Computed values

* KNaC2N2 [C2/c]: PBEsol (remark: doubtful: the cell and its end members may not have kept one structure) ΔE_mix vs. Pmmn NaCN and Pmmn KCN -3.593 meV atom⁻¹